Calculated properties

We ran r²SCAN, with independent particles on La4Ni3O10 [I4/mmm] and found that its film's extinction coefficient k at 193 nm is 1.12, its film's refractive index n at 193 nm is 2.36 and its thickness for an optical density of 3 at 193 nm is 93 nm.
When PtLaI [P213] (wavelength: 530, thickness: 600, diameter: 10, bias: 0.5, gap: HSE06, bands: semilocal) is calculated with a photodiode's simulation (drift-diffusion, with HSE06's gap and AMSET on r²SCAN's bands) (remark: for evenly absorbed light, since the calculation absorbs none), the photodiode bandwidth is 1.88 GHz and the saturation current density is 1040.1 A/cm².
When Sc2PbTe4 [C2/m] is calculated with strained cells' levels (r²SCAN, without spin-orbit coupling), the electrons' deformation potential is 2.0 eV.
When Hf3CeN4 [R-3m] is calculated with DFT-r2SCAN, the bulk modulus is 237 GPa.